r2SCAN + SOC run on Rb2Pd3S4 (rubidium palladium sulfide) [Fmmm, #69], hole carriers (remark: The undoped crystal's own electrons and holes change the coefficient by 10 μV/K or more up to 10¹⁸ per cm³ at 900 K, and the second set's often at heavier doping and lower temperature too. Those values hang on the gap, and on giving electrons and holes the same relaxation time. r2SCAN usually makes a gap too narrow. HSE06 gives these bands a gap of 2.20 eV) finished: maximum S²σ/τ at 300 K = 8.2 ×10¹⁰ W/(m K² s), maximum S²σ/τ at 600 K = 13 ×10¹⁰ W/(m K² s), maximum S²σ/τ at 900 K = 14 ×10¹⁰ W/(m K² s)
HSE06 + SOC run on ThOs4As12 [Im-3], electrons finished: maximum S²σ/τ at 300 K = 24 ×10¹⁰ W/(m K² s), maximum S²σ/τ at 600 K = 44 ×10¹⁰ W/(m K² s), maximum S²σ/τ at 900 K = 62 ×10¹⁰ W/(m K² s)
r2SCAN + SOC run on CuPt-ordered GaAlAs2 [R3m], holes finished: peak thermoelectric power factor per relaxation time at 300 K for a thermopower magnitude of 100 μV/K or more = 7.5 ×10¹⁰ W/(m K² s), peak thermoelectric power factor per relaxation time at 600 K for a thermopower magnitude of 100 μV/K or more = 32 ×10¹⁰ W/(m K² s)
HSE06 + SOC run on Sr3CaF8 (strontium calcium fluoride) [I4/mmm, #139], hole carriers finished: maximum S²σ/τ at 300 K = 40 ×10¹⁰ W/(m K² s), maximum S²σ/τ at 600 K = 51 ×10¹⁰ W/(m K² s), maximum S²σ/τ at 900 K = 52 ×10¹⁰ W/(m K² s)
HSE06 + SOC run on Na2AgAs (sodium silver arsenide) [Cmcm, #63], electron transport finished: peak thermoelectric power factor per relaxation time at 300 K for a thermopower magnitude of 100 μV/K or more = 7.2 ×10¹⁰ W/(m K² s)
r2SCAN + SOC run on Na2PdH2 [I4/mmm], electrons (remark: The undoped crystal's own electrons and holes change the coefficient by 10 μV/K or more up to 10²⁰ per cm³ at 300 K, up to 10²⁰ at 600 K and up to 10²¹ at 900 K, and the second set's often at heavier doping and lower temperature too. Those values hang on the overlap, and on giving electrons and holes the same relaxation time. r2SCAN can close a real gap. HSE06 gives these bands no gap) finished: maximum S²σ/τ at 300 K = 4.8 ×10¹⁰ W/(m K² s), maximum S²σ/τ at 600 K = 15 ×10¹⁰ W/(m K² s), maximum S²σ/τ at 900 K = 30 ×10¹⁰ W/(m K² s)
HSE run on TmMgGa intermetallic [P-62m, #189], hole carriers finished: maximum S²σ/τ at 300 K = 1.8 ×10¹⁰ W/(m K² s), maximum S²σ/τ at 600 K = 4.1 ×10¹⁰ W/(m K² s), maximum S²σ/τ at 900 K = 5.1 ×10¹⁰ W/(m K² s)
HSE06 + SOC run on Zr2RuPtSb2 (zirconium ruthenium platinum antimonide) [I-42d, #122], electron transport finished: maximum S²σ/τ at 300 K = 7.6 ×10¹⁰ W/(m K² s), maximum S²σ/τ at 600 K = 22 ×10¹⁰ W/(m K² s), maximum S²σ/τ at 900 K = 39 ×10¹⁰ W/(m K² s)